Calculated properties

According to DFT (r2SCAN), substitutional P on the C site at the Si core of the basal 30° Shockley partial dislocation in CSi [P6_3mc] (4H polytype, Burgers vector 1/3⟨1-100⟩, line along ⟨11-20⟩, glide plane (0001), core structure: glide set, with its core atoms paired along the line, one defect per 12.3 Å of line) has a nearest-neighbour distance of P in the bulk, charge state +1 of 2.15 Å and a net charge on the phosphorus atom from Löwdin population analysis, for the bulk defect with total charge +1 of -0.11 e.